Simulation summary

Compound & Case & Method & Remark & Shortest interfacial N-Ta bond, adsorbate N to substrate Ta [Å] & Shortest interfacial Zr-N bond, adsorbate Zr to substrate N [Å] & Maximum change in Zr–N bond length upon adsorption [Å] & Maximum change in C–N bond length upon adsorption [Å] & Maximum change in C–H bond length upon adsorption [Å] \\
\hline
Zr(NEtMe)4 adsorbed on bare cubic TaN(100), distorted & associative (non-dissociative) adsorption at 0.65 nm⁻² & r2SCAN+rVV10 & the thin slab distorts; the surface is metastable, as it has a lower form & 2.33 & 2.09 & 0.259 & 0.034 & -0.010 \\